DFT results

HSE06 gives ScAgBr4 (No. 10) a calculated E_g^dir of 2.617 eV.

PBE gives Tl2In2IClBr2 (P4mm) (-3.6% uniaxial strain along [110], other dimensions held) a calculated E_g^dir of 1.377 eV.